We ran r2SCAN on SrCl2F8 (space group I422, No. 97) and found that its formation energy is -1.6 eV/atom. When lithium tungstate-I is calculated with r2SCAN, the hole mass (in the ab plane) is 20 m_e and the hole mass (along c) is 6.7 m_e.